DFT results

Task: estimate the r²SCAN+rVV10 shifted to the HSE06 gap result for F6Ge2Sr [C2/m].
Answer: onset of direct absorption at 1 per μm 5.48 eV, calculated onset above band gap 0.51 eV, onset of direct absorption at 10 per μm 5.48 eV, direct absorption at 589 nm 0.00 per μm and efficiency of an ideal solar cell 0.5 μm thick by direct absorption 0.0 %

Task: estimate the r2SCAN result for GaPdPt2 [Fmmm].
Answer: plasma frequency 4.31 eV, rms Fermi velocity 4.25 ×10⁵ m/s, resistivity times mean free path 12.2 ×10⁻¹⁶ Ω m², lowest plasma frequency 4.01 eV, highest plasma frequency 4.47 eV and resistivity times mean free path along best axis 11.2 ×10⁻¹⁶ Ω m²

Task: estimate the r2SCAN result for Au3GeMg4 [P4/mmm].
Answer: shear modulus 24.9 GPa, Young's modulus 67.7 GPa, Poisson ratio 0.36, density 8.83 g/cm³, hydrostatic bulk modulus 81.0 GPa and universal anisotropy index 1.6

Task: estimate the r²SCAN with spin–orbit coupling result for Ga2Mg2Se5 [P-3m1].
Answer: valence spin splitting 0.00 meV, valence spin splitting coefficient α 0.00 eV Å, conduction spin splitting 0.00 meV and conduction spin splitting coefficient α 0.00 eV Å

Q: What does r²SCAN+U+rVV10 shifted to the HSE06 gap give for Cd2VCl6 [R-3]?
A: The onset of direct absorption at 1 per μm is 3.75 eV, the calculated onset above band gap is 0.66 eV, the onset of direct absorption at 10 per μm is 4.06 eV, the direct absorption at 589 nm is 0.00 per μm and the efficiency of an ideal solar cell 0.5 μm thick by direct absorption is 0.8 %.

Task: estimate the r2SCAN result for AlFeMnW [F-43m].
Answer: states at Fermi level with spin-orbit coupling 0.08 per eV per atom and cohesive energy with spin-orbit coupling 4.84 eV/atom

Task: estimate the r²SCAN+U result for CaNiO7P2 [P-1].
Answer: distance to the next valence band of its spin 0.01 eV

Q: What does r2SCAN give for AsLa2Pd8 [Amm2]?
A: The elastic constant (C44) is 33.8 GPa, the elastic constant (C55) is 44.3 GPa and the elastic constant (C66) is 30.0 GPa.

Task: estimate the r2SCAN result for Cu5HfSc4 [P4/mmm] (remark: metallic, and in good metals electrons carry most of the heat).
Answer: bulk over shear modulus 2.27, longitudinal sound speed 4.93 km/s, transverse sound speed 2.60 km/s, mean sound speed 2.90 km/s, Debye temperature 337 K and minimum lattice thermal conductivity 0.85 W/(m K)

Q: What does r²SCAN+rVV10 give for C20H24N4O8 [P-1]?
A: The electron mass (along a) is 4.8 m_e.

Q: What does r2SCAN give for CaGaPdZn [R3m]?
A: The quadrupole coupling size (Pd) is 168 MHz, the highest NQR line (Pd) is 50.3 MHz, the field gradient Vzz (Zn) is 6.83 ×10²¹ V/m², the field gradient's asymmetry (Zn) is 0.00, the quadrupole coupling size (Zn) is 20.1 MHz and the highest NQR line (Zn) is 6.04 MHz.

Q: What does r2SCAN give for Ge2Ni7Zn6 [Fd-3m]?
A: The absorption of a small sphere in water (400 to 700 nm) is 26 μm²/μm³ and the absorption of a small sphere in water (700 to 1350 nm) is 5.2 μm²/μm³.

Q: What does r2SCAN give for Ni4P2Tm [P42/mnm]?
A: The interband ε2 (0.5 eV) is 111, the interband ε2 (0.75 eV) is 53, the interband ε2 (1 eV) is 32, the interband ε2 (1.25 eV) is 24, the interband ε2 (1.5 eV) is 20 and the interband ε2 (2 eV) is 13.

Q: What does r2SCAN give for RbF·H2O [Pnma]?
A: The elastic constant (C44) is 7.9 GPa, the elastic constant (C55) is 14.9 GPa and the elastic constant (C66) is 6.2 GPa.

Q: What does r2SCAN give for Au2GePd3 [Cmmm]?
A: The nearest neighbours (Pd–Ge) is 2.59 Å and the nearest neighbours (Pd–Au) is 2.71 Å.

Task: estimate the HSE06 result for F9HgK3Na2 [P-3m1].
Answer: sizes of the largest moments within atomic spheres (Hg) 0.59 μB and sizes of the largest moments within atomic spheres (F) 0.23 μB

Task: estimate the r²SCAN with spin–orbit coupling result for HfLaO6Sb [P312].
Answer: valence spin splitting 13 meV, valence spin splitting coefficient α 0.06 eV Å and conduction spin splitting 0.00 meV

Q: What does r2SCAN give for Y2Ni2Ga [Cmmm]?
A: The electrons per atom (filled shells, Ga 4p) is 2.3 and the band centre from the Fermi level (filled shells, Ga 4p) is -2.01 eV.

Task: estimate the r2SCAN result for Ir2MgZr [Fm-3m].
Answer: states at Fermi level with spin-orbit coupling 0.06 per eV per atom and cohesive energy with spin-orbit coupling 5.84 eV/atom

Task: estimate the r²SCAN+U result for K2NiNp3O12 [P-1].
Answer: field gradient Vzz (K) -0.69 ×10²¹ V/m², field gradient's asymmetry (K) 0.44, quadrupole coupling size (K) 1.01 MHz, highest NQR line (K) 0.521 MHz, field gradient Vzz (Ni) -2.96 ×10²¹ V/m² and field gradient's asymmetry (Ni) 0.42

Task: estimate the r2SCAN result for double perovskite La2O6PtZn.
Answer: electron mass (along b) 1.1 m_e, electron mass (at 7° from the normal to the ab plane) 1.2 m_e and electron mass (at 7° from a) 1.4 m_e

Q: What does r2SCAN give for CGa2Mn6N [Fm-3m]?
A: The mean Bader charge (Mn) is 0.72 e, the mean Bader charge (Ga) is -0.51 e, the mean Bader charge (C) is -1.64 e and the mean Bader charge (N) is -1.68 e.

Task: estimate the r²SCAN shifted to the HSE06 gap result for double perovskite HoO6RuSr2 (remark: 4f levels left out).
Answer: calculated onset above band gap 0.53 eV, onset of direct absorption at 10 per μm 3.06 eV, direct absorption at 589 nm 0.00 per μm and efficiency of an ideal solar cell 0.5 μm thick by direct absorption 5.8 %

Task: estimate the r2SCAN result for Sr2CaNi9 [R-3m].
Answer: quadrupole coupling size (Ca) 3.24 MHz and highest NQR line (Ca) 0.695 MHz

Q: What does r2SCAN give for CaLaMg10 [Pmmm]?
A: The elastic constant (C11) is 82.0 GPa, the elastic constant (C12) is 17.2 GPa, the elastic constant (C13) is 14.7 GPa, the elastic constant (C22) is 66.3 GPa, the elastic constant (C23) is 21.1 GPa and the elastic constant (C33) is 69.0 GPa.

Q: What does r2SCAN give for Na2GeS3 [P21/c]?
A: The elastic constant (C46) is -1.8 GPa.

Q: What does r²SCAN+rVV10 give for ScTe5Y4 [I4/mmm]?
A: The field gradient Vzz (Sc) is -0.74 ×10²¹ V/m², the field gradient's asymmetry (Sc) is 0.00, the quadrupole coupling size (Sc) is 3.95 MHz and the highest NQR line (Sc) is 0.847 MHz.

Task: estimate the r2SCAN result for zinc chromate [P21/c].
Answer: elastic constant (C11) 94.2 GPa, elastic constant (C12) 43.1 GPa, elastic constant (C13) 49.4 GPa, elastic constant (C22) 107 GPa, elastic constant (C23) 31.9 GPa and elastic constant (C33) 72.5 GPa

Q: What does r²SCAN+rVV10 give for BiClPo [P3m1]?
A: The field gradient Vzz (Cl) is 0.30 ×10²¹ V/m², the field gradient's asymmetry (Cl) is 0.00, the quadrupole coupling size (Cl) is 0.596 MHz and the highest NQR line (Cl) is 0.298 MHz.

Task: estimate the r2SCAN result for P7V12 [P-6].
Answer: absorption of a small sphere in water (400 to 700 nm) 14 μm²/μm³ and absorption of a small sphere in water (700 to 1350 nm) 3.6 μm²/μm³

Q: What does r²SCAN+rVV10 give for HgTl4OSe [P21/m]?
A: The mean Bader charge (Hg) is -0.10 e, the mean Bader charge (Tl) is 0.54 e, the mean Bader charge (O) is -1.15 e and the mean Bader charge (Se) is -0.89 e.

Q: What does r2SCAN give for H2O6Se2Zn [P21/c]?
A: The distance to the next valence band is 0.00 eV.